Simulation summary

According to LDA, InAl2Ga3N6 (No. 1) has an enthalpy of mixing ΔH_mix from the P31m end members InGa5N6 and InAl5N6 of -0.381 meV per atom.